Calculated properties

C on Si's site next to Ge on Si's site in β-Si3N4 [P63/m] (net spin 0 μB at charge -2 and 1 μB at charge -3, in a metastable form at charge -2) was studied in HISS (remark: one charge is never the lowest (negative U); this method missed its lab check), where its transition level above valence band (-2/-3) equals 5.75 eV and its transition level below conduction band (-2/-3) equals 0.87 eV. a single Ti adatom on 2% biaxially tensile-strained freestanding monolayer 2H-WS2 was studied in r2SCAN+rVV10 (remark: such values missed their lab check), where its transition level above valence band (+2/+1) equals -0.19 eV, its transition level below conduction band (+2/+1) equals 1.66 eV, its transition level relative to the vacuum level (+2/+1) equals -6.01 eV, its transition level above valence band (+1/0) equals 0.42 eV, its transition level below conduction band (+1/0) equals 1.05 eV and its transition level relative to the vacuum level (+1/0) equals -5.40 eV. The Be-Mn pair (Be_i–Mn_Ga) in gallium nitride (in its lowest form at each charge) was studied in DD-r2SCAN (remark: the pair may not be bound; not checked against measurements), where its transition level above valence band (+3/+2) equals 0.23 eV, its pressure coefficient of the transition level's height above the valence band (+3/+2) equals 2 meV/GPa and its pressure coefficient of the transition level's depth below the conduction band (+3/+2) equals 36 meV/GPa. Within DD-r2SCAN, interstitial W in zinc-blende GaAs [F-43m] (net spin 1 μB at charge +1 and 0 μB at charge 0) is found to have a transition level above valence band (+1/0) of 0.92 eV and a transition level below conduction band (+1/0) of 0.42 eV.